At the DFT-r2SCAN level, substitutional Cr (CrRu) in Ru (P63/mmc) (remark: it's magnetic in only some functionals) shows a relaxation volume (216-site supercell) of -1.0 Å³, a distance from the defect atom to the nearest Ru atom of 2.63 Å, a Bader charge of the Cr defect atom of 0.86 e and a local magnetic moment of the Cr defect atom along the cell's of 1.88 μB.

According to B2GP-PLYP-D3(BJ)//ωB97X-D3(BJ), gaseous Ta(NEt2) (name: (diethylamido)tantalum) (remark: not checked against measurements; spin-contaminated) has a vertical electron affinity of 0.02 eV, an adiabatic electron affinity of 0.10 eV and an anion vertical detachment energy of 0.18 eV.

According to r²SCAN+rVV10, the reaction Br* + H* → HBr(g) (recombinative desorption) at neighbouring atoms of two dimers in one row (Ge-Br and Ge-H) on otherwise clean Ge(001)-2×1 (2.56 nm² cell) has a zero-point correction to the reaction energy (to the separated products) of -0.06 eV.

According to LAK on r²SCAN geometries, an O atom (bonded to 2 In and 2 Zn at 1.91 to 2.18 Å) in low-density amorphous InGaZnO4 (4.75 g/cm³) (no defects, quench #7) (remark: such values missed their lab check; a learned potential made the glass) has a quadrupole coupling C_Q of ¹⁷O of -3.47 MHz.

According to DFT-HSE06, substitutional Si (SiC) in cubic diamond (C) (uncharged) has an on-site force constant of Si (in any direction) of 53.1 eV/Å².

According to scalar-relativistic r²SCAN, a pair of neutral Na and Rh atoms in vacuum (most stable electronic state found) has an energy of the next electron configuration found above the lowest (0.7 Å apart) of 0.59 eV, an energy of the next electron configuration found above the lowest (0.8 Å apart) of 0.92 eV, an energy of the next electron configuration found above the lowest (1.5 Å apart) of 0.54 eV, an energy of the next electron configuration found above the lowest (1.6 Å apart) of 0.01 eV, an energy of the next electron configuration found above the lowest (1.8 Å apart) of 0.37 eV and an energy of the next electron configuration found above the lowest (2 Å apart) of 0.31 eV.

According to r²SCAN-D4/SMD//B3LYP-D4, water-induced Si–N bond scission in aqueous Si(CH3)(NH2)2-NHSiH3 (a molecular model of SiCN) (+3 explicit H2O, pure H2O, associative) (remark: this method missed its lab check; in ωB97M-V/SMD it lies below a neighboring minimum, so is no barrier from that side) has a Gibbs energy of the third transition state relative to the separated reactants (H transfer, 25 °C) of 12.9 kJ/mol.

According to DFT-HSE06, Ga-site Ta (TaGa) in β-Ga2O3 (4i site, CN = 6 (O), mean d = 2.00 Å) (remark: a lower state may be missing; spin-orbit coupling matters here, and is left out; less sure for a partly filled d or f shell; the host's gap may be too narrow) has a transition level above valence band (+2/+1) of 3.83 eV and a transition level below conduction band (+2/+1) of 0.40 eV.

At the HSE06 (partly with r²SCAN force constants) + T-matrix and Boltzmann transport level, C-site H (HC) in β-SiC (1E20 defects/cm3 of charge +1, H shifted off its lattice site (interstitial-like, adjacent vacancy), phonon scattering by carriers not included) (remark: the same calculation in r2SCAN missed its lab check on dopants that give free carriers; the defect's scattering is probably a little low; from a small supercell, whose images affect the defect strongly) shows a mean phonon-defect scattering rate (2 THz) of 1.7 ns⁻¹, a mean phonon-defect scattering rate (3 THz) of 16 ns⁻¹, a mean phonon-defect scattering rate (4 THz) of 140 ns⁻¹, a mean phonon-defect scattering rate (6 THz) of 150 ns⁻¹, a mean phonon-defect scattering rate (8 THz) of 140 ns⁻¹ and a mean phonon-defect scattering rate (12 THz) of 100 ns⁻¹.

At the DFT-r2SCAN level, Zn-substituted polar orthorhombic Hf0.5Zr0.5O2 with Zn on 6.25% of cation sites and 3.12% of the O sites vacant to compensate it (zero stress, single Hf15Zr15Zn2O62 SQS, homogeneous polarization switching via Pbcm, O ions crossing the cation planes) (remark: not checked against measurements) shows a switching barrier of 169.4 meV per formula unit, an energy of the reversed state relative to the start, with the dopants left in place of 23.5 meV per formula unit and a spontaneous polarization (half the charge switched along c) of 70.4 μC/cm².

At the ωB97M-V//PBE0-D3(BJ) level, the gas-phase reaction SiH3Br → SiH2 + HBr (remark: not checked against measurements) shows a reaction enthalpy at 298 K of 306.2 kJ/mol.

According to rev-vdW-DF2, the elementary step CH3C(CH)CH* + * → CH3C(C)CH* + H* on Mo3Si(110) with Si termination (remark: this method missed its lab check) has an activation barrier from the adsorbed reactant of 0.72 eV.